## Pd4Eu3As4 (1 1 2) (Pmmm), terminated by As over As and EuPd
r2SCAN meta-GGA results
specific surface energy: 0.88 J m-2

## brookite TiO2 (Pbca), (010) surface, ending in O over Ti
r2SCAN meta-GGA results
outward displacement of the outermost O atoms relative to the slab centre: -0.01 Å

## β-Si3N4, silicon monovacancy (VSi)
PBE0 results
remark: v_Si can rearrange into a lower defect
(-1/0) defect level above the top of the valence band: 1.60 eV
(-2/-1) defect level above the top of the valence band: 2.08 eV
(-3/-2) defect level above the top of the valence band: 3.43 eV

## CoMgSrF6 (10-10) (P-31c), terminated by Co (out of MgCo) over half a plane of F, half a plane of F, Mg (out of MgCo) and Sr2F4, from the bulk band edges
HSE06 hybrid DFT results
ionization potential (IP): 6.61 eV

## Pt2BaSb2 (0 0 1) (C2/m), terminated by half a plane of Ba over Sb and, on the other side, terminated by half a plane of Ba over Pt
r2SCAN meta-GGA results
avg. surface energy γs: 0.87 J m-2
mean tensile surface stress τ (in-plane average): -0.6 N/m

## NaHSeO4 (0 0 1) (P21/c), terminated by Na over O
r2SCAN meta-GGA results
outward displacement of the outermost Na atoms relative to the slab centre: -0.26 Å

## RuLaBa2O6 (1 1 -1) (C2/m), terminated by O over 2 Ba, from the bulk band edges
r2SCAN meta-GGA results
EA: 2.24 eV

## Ni3Ta2S8 (1 1 0) (Pbam), terminated by Ni over S, S and Ta, from the bulk band edges
r2SCAN meta-GGA results
EA: 5.02 eV